Simulation summary

Task: estimate the r2SCAN ΔSCF on r2SCAN+rVV10 geometries result for an N atom (bonded to 2 C and Zr, and to Ru of the surface; one of 3 alike) of intact adsorbed ZrCp(NMe2)3 on bare Ru(0001) slab (surface coverage 0.99 nm⁻²) (remark: not checked against measurements).
Answer: N 1s core-level shift (CLS) referenced to N bonded to 2 C and Zr in a free ZrCp(NMe2)3 molecule, with the adsorbate-free substrate's work function added 0.99 eV, initial-state part of the N 1s shift (relative to N bonded to 2 C and Zr in gaseous ZrCp(NMe2)3, after adding the adsorbate-free surface's work function) 3.20 eV and final-state (screening) part of the N 1s shift (relative to N bonded to 2 C and Zr in gaseous ZrCp(NMe2)3, after adding the adsorbate-free surface's work function) -2.21 eV

Q: What does HSE06 ΔSCF on r2SCAN geometries give for a gallium vacancy defect paired with nitrogen-site sulfur in wurtzite GaN [P6₃mc] (charge -2, atom: N with 3 Ga at 1.85 Å, 2.1 Å from the defect) (remark: such values missed their lab check)?
A: The N 1s core-level shift (CLS) referenced to the ideal bulk crystal is -2.29 eV.

Task: estimate the r2SCAN ΔSCF on r2SCAN+rVV10 geometries result for an N atom (bonded to H and 2 C, and to Si of the surface) of intact adsorbed HNEtMe on clean Si(100)-p(2×2) surface with asymmetric dimers (surface coverage 0.85 nm⁻²) (remark: not checked against measurements).
Answer: core-level N 1s binding-energy shift (relative to N bonded to H and 2 C in gaseous HNEtMe) 1.56 eV, initial-state part of the N 1s shift (relative to N bonded to H and 2 C in gaseous HNEtMe) 4.04 eV and final-state (screening) part of the N 1s shift (relative to N bonded to H and 2 C in gaseous HNEtMe) -2.48 eV

Q: What does PBEsol ΔSCF on r2SCAN geometries give for aluminum-site technetium in w-AlN (charge 0, atom: N with 4 Al at 1.91 to 1.95 Å, 2.6 Å from the defect) (remark: such values missed their lab check)?
A: The N 1s core-level shift (CLS) referenced to the ideal bulk crystal is 0.35 eV.

Q: What does HSE06 ΔSCF on r2SCAN+rVV10 geometries give for an N atom (bonded to H, C and N; donating an H bond to O) of intact adsorbed 1,2,4-triazole on a-Al₂O₃ functionalized with OH at 7.2 groups/nm² (surface coverage 0.90 nm⁻²) (remark: not checked against measurements; one small patch, and a learned potential made the glass; the surface is metastable, as it has a lower form)?
A: The core-level N 1s binding-energy shift (relative to N bonded to H, C and N in gaseous triazole) is -0.59 eV.

Task: estimate the HSE06 ΔSCF result for an N atom (bonded to 1 H at 1.01 Å and 2 Si at 1.71 Å; 5.5 Å into the amorphous Si3N4 from the interface at the Ga face (0001) of GaN) in a stack of Si3N4 on the polar faces of GaN (remark: atoms' shifts narrowly missed their lab check; one small model of the interface; includes this model's interface dipole).
Answer: core-level shift (CLS) of N 1s from its mean binding energy at interior sites of the GaN 0.04 eV

Task: estimate the HSE06 ΔSCF on r2SCAN+rVV10 geometries result for an N atom (in C12H31AlN3; bonded to 2 C and Al) of reacted Al(NEt2)3 (turned into C12H31AlN3 (with H from the slab, on O)) on (101)-oriented α-cristobalite SiO₂ with a single-silanol surface concentration of 4.9 × 10¹⁴ cm⁻² (surface coverage 0.61 nm⁻²) (remark: not checked against measurements; other products may be lower).
Answer: core-level N 1s binding-energy shift (relative to N bonded to 2 C and Al in gaseous Al(NEt2)3) -0.16 eV

Q: What does r2SCAN ΔSCF on r2SCAN+rVV10 geometries give for an N atom (in H7NSi3; bonded to 3 Si, and to Si of the surface) of reacted trisilylamine (split into H7NSi3 (on Co and Si), H (on Co) and H (on Co and Si)) on adsorbate-free CoSi₂(111) cut to expose an intact Si-Co-Si sandwich layer (surface coverage 0.91 nm⁻²) (remark: not checked against measurements; other products may be lower)?
A: The N 1s binding energy shift relative to N bonded to 3 Si in gas-phase SiH₃(NSi₂H₆), with the work function of the adsorbate-free surface added is -0.61 eV, the initial-state component of the N 1s XPS chemical shift with respect to N coordinated by 3 Si in gaseous SiH₃(NSi₂H₆), after addition of the adsorbate-free substrate's work function is 2.06 eV and the screening contribution ΔE_scr to the N 1s XPS shift from N with 3 Si nearest neighbours in SiH₃(NSi₂H₆) vapour, after adding the surface's pre-adsorption work function is -2.67 eV.

Q: What does HSE06 ΔSCF give for an N atom (bonded to 3 Si at 1.74 to 1.79 Å; 2.6 Å from the defect's centre; 0.3 Å into the amorphous Si4O5N2 from the interface) at an O vacancy (charge 0; 2.7 Å into the amorphous Si4O5N2 from the interface) in a stack of Si₄O₅N₂-covered Si(001) (remark: atoms' shifts narrowly missed their lab check; one small model of the interface)?
A: The N 1s binding energy shift with respect to the same atom without the defect is 0.05 eV.

Task: estimate the r2SCAN ΔSCF on r2SCAN+rVV10 geometries result for an N atom (in C4H14N3Zr; bonded to 2 H and Zr; accepting an H bond from N) of the adsorbed product of the step N-Zr(NMe2)3* + NH3 → N-Zr(NH2)(NMe2)2* + HNMe2 (earlier: Zr(NMe2)4 binds at N-H and loses NMe2 as HNMe2) on (0001) surface of β-Si₃N₄ with NH₂ and NH coverages of 6.0 and 6.0 nm⁻² (surface coverage 0.67 nm⁻²) (remark: not checked against measurements; the product may have lower forms).
Answer: XPS chemical shift of N 1s vs. N bonded to 3 H in NH₃(g) -4.47 eV, N 1s BE shift, initial-state part (reference: N bonded to 3 H in gas-phase NH₃) -1.72 eV and electronic relaxation part of the nitrogen 1s XPS shift, referenced to N attached to 3 H in NH₃ vapour -2.75 eV

Task: estimate the RPBE ΔSCF on r2SCAN+rVV10 geometries result for an N atom (in C5H15N2Si; bonded to 2 C and Si, and to W of the surface) of reacted SiMe2(NMe2)2 (split into C5H15N2Si (on W) and CH3 (on W)) on bare W(110) slab (surface coverage 0.88 nm⁻²) (remark: not checked against measurements; other products may be lower).
Answer: ΔBE(N 1s) vs. N bonded to 2 C and Si in Me2Si(NMe2)2(g) after adding Φ of the adsorbate-free surface 0.09 eV

Q: What does PBEsol ΔSCF on r2SCAN+rVV10 geometries give for an N atom (bonded to O, and to 3 Cu of the surface) of intact adsorbed NO on bare Cu(111) slab (surface coverage 1.14 nm⁻²) (remark: not checked against measurements)?
A: The N 1s binding energy shift relative to N bonded to 3 H in gas-phase NH₃, with the work function of the adsorbate-free surface added is -1.05 eV.